Computed values

We ran HSE06 hybrid DFT on an O_i-B_C pair in 4H-CSi (4H polytype, charge 0, spin 1/2, on the hexagonal site of C, about Cs symmetry, nucleus: C with 4 Si at 1.86 to 1.90 Å, 3.0 Å from the atom with the most spin, mean of 2 alike) (remark: this charge is never the stable one) and found that its ¹³C isotropic hyperfine parameter a_iso is 18.0 MHz, its dipolar ¹³C hyperfine coupling constant T (A∥ = a_iso + 2T) is 3.32 MHz, its site spin magnetisation (Voronoi-cell integration) is 0.032 electrons, its local s-channel spin population (PAW-sphere projection) is 0.003 electrons and its p-projected spin magnetization within the atom's PAW sphere is 0.017 electrons.